First-principles data

With r2SCAN+rVV10, we obtain for one NH3 molecule in amorphous TiSi2O6 network (at one cell's bottleneck, in a ring of 3 Ti, 3 Si and 6 O atoms, centred 1.84 Å from the nearest atom of the undisturbed glass, closest contact H to O 2.00 Å) (remark: not checked against measurements; a learned potential made the glass) a barrier to permeation (highest point of the easiest path through the glass, relative to the free gas) of 0.31 eV, a barrier to diffusion (highest point of the easiest path through the glass, relative to the lowest site) of 1.41 eV and a zero-point correction to the barrier to permeation of 0.15 eV. With r2SCAN+rVV10, we obtain for one N2 molecule in amorphous MgSiO3 network (at one cell's bottleneck, centred 1.22 Å from the nearest atom of the undisturbed glass, closest contact N to Mg 2.15 Å) (remark: not checked against measurements; a learned potential made the glass; bonds of the glass change; counted from a lower form of the glass) a barrier to permeation (highest point of the easiest path through the glass, relative to the free gas) of 2.90 eV, a barrier to diffusion (highest point of the easiest path through the glass, relative to the lowest site) of 3.18 eV and a zero-point correction to the barrier to permeation of 0.08 eV. With rev-vdW-DF2 on r2SCAN+rVV10 geometries, we obtain for one N2 molecule in amorphous GeS2 network (at one cell's bottleneck, centred 2.48 Å from the nearest atom of the undisturbed glass, closest contact N to S 2.76 Å) (remark: not checked against measurements; a learned potential made the glass; one of the path's saddles is unconfirmed, so the barrier may be too low) a barrier to permeation (highest point of the easiest path through the glass, relative to the free gas) of 0.48 eV and a barrier to diffusion (highest point of the easiest path through the glass, relative to the lowest site) of 0.67 eV. Calculations on one H2O molecule in amorphous ZnSnO3 network (at one cell's bottleneck, in a ring of 3 Sn, 2 Zn and 5 O atoms, centred 1.67 Å from the nearest atom of the undisturbed glass, closest contact H to O 1.27 Å) with r2SCAN+rVV10 (remark: not checked against measurements; a learned potential made the glass; bonds of the glass change; for the intact gas, which may also react with the glass) yield a barrier to permeation (highest point of the easiest path through the glass, relative to the free gas) of 2.55 eV and a zero-point correction to the barrier to permeation of 0.08 eV. Calculations on one Kr atom in amorphous HfAl2O5 network (at one cell's bottleneck, in a ring of 5 Al and 5 O atoms, centred 1.17 Å from the nearest atom of the undisturbed glass, closest contact Kr to Al 2.48 Å) with PBE0-D3(BJ) on r2SCAN+rVV10 geometries (remark: not checked against measurements; a learned potential made the glass; bonds of the glass change; a lower path may be missing) yield a barrier to permeation (highest point of the easiest path through the glass, relative to the free gas) of 5.92 eV and a barrier to diffusion (highest point of the easiest path through the glass, relative to the lowest site) of 4.33 eV. With r2SCAN+rVV10, we obtain for one Ne atom in amorphous GeSe2 network (remark: not checked against measurements; a learned potential made the glass; in some cells the top is approximate, as no saddle converged) a barrier to permeation (highest point of the easiest path through the glass, relative to the free gas, median over 5 cells) of 0.31 eV, a barrier to permeation with zero-point energy (highest point of the easiest path through the glass, relative to the free gas, median over 5 cells) of 0.34 eV, a barrier to diffusion (highest point of the easiest path through the glass, relative to the lowest site, median over 5 cells) of 0.44 eV and a barrier to diffusion with zero-point energy (highest point of the easiest path through the glass, relative to the lowest site, median over 5 cells) of 0.45 eV. Calculations on one Xe atom in amorphous SiBCN with 8% H (modelled as Si28B24N54C8H10) with r2SCAN on r2SCAN+rVV10 geometries (remark: not checked against measurements; the glass is a bond-switching model; in some cells what the saddle joins is unconfirmed, or a structure isn't fully relaxed, or the barrier is only a lower bound for its path, or one of the path's saddles is unconfirmed, so the barrier may be too low) yield a barrier to permeation (highest point of the easiest path through the glass, relative to the free gas, median over 5 cells) of 3.76 eV. With r2SCAN+rVV10, we obtain for one N2 molecule in amorphous GeO2 network (at one cell's bottleneck, in a ring of 8 Ge and 8 O atoms, centred 1.38 Å from the nearest atom of the undisturbed glass, closest contact N to O 2.63 Å) (remark: not checked against measurements; a learned potential made the glass; bonds of the glass change) a barrier to permeation (highest point of the easiest path through the glass, relative to the free gas) of 1.29 eV, a barrier to diffusion (highest point of the easiest path through the glass, relative to the lowest site) of 1.65 eV and a zero-point correction to the barrier to permeation of 0.05 eV.